Simulation summary

r2SCAN-D4//ωB97X-D3(BJ) gives the reaction HfCl₃(OH)(g) + e⁻ → HfCl₃⁻(g) + OH(g) (remark: not checked against measurements) a thermochemical threshold energy at 0 K of 4.57 eV.
r2SCAN-D4/SMD//B3LYP-D4 predicts that the aqueous reaction in which H₂O₂ combined with HF oxidizes the silicon–silicon bond of Si(SiH₃)F₂-SiH₃ (a molecular model of silicon) (+3 explicit H2O, [preassociated etchant] = 1 M, stepwise oxidation) (remark: this method missed its lab check) has a Gibbs energy of the reactant complex relative to the separated reactants (25 °C) of 27.2 kJ/mol, a Gibbs energy of the intermediate relative to the separated reactants (adduct, 25 °C) of 28.2 kJ/mol, a Gibbs energy of the second transition state relative to the separated reactants (Si-O forms, Si-Si breaks, O-O breaks and H transfer, 25 °C) of 23.7 kJ/mol and a Gibbs energy of the product complex relative to the separated reactants (25 °C) of -534.5 kJ/mol.
transition-state theory on RPBE//r2SCAN+rVV10 predicts that the reaction CH3* + H* → CH4(g) (recombinative desorption) at two bonded surface atoms (Sc-CH3 and N-H) on GaN (101̄0) surface, otherwise clean (surface supercell of 1.32 nm²) (remark: r2SCAN+rVV10 missed its lab check on barriers) has a log10 of the rate constant of crossing the barrier in s⁻¹ (700 °C) of 7.7, a log10 of the rate constant of crossing the barrier in s⁻¹ (900 °C) of 8.5 and a log10 of the rate constant of crossing the barrier in s⁻¹ (1100 °C) of 9.0.
scalar-relativistic r2SCAN gives a pair of neutral Nb and Ag atoms in vacuum (most stable electronic state found within the spin-unrestricted approach) a net number of unpaired spins (1.4 Å apart) of 4, a net number of unpaired spins (1.5 Å apart) of 4, a net number of unpaired spins (1.6 Å apart) of 4, a net number of unpaired spins (1.8 Å apart) of 4, a net number of unpaired spins (2 Å apart) of 4 and a net number of unpaired spins (2.2 Å apart) of 4.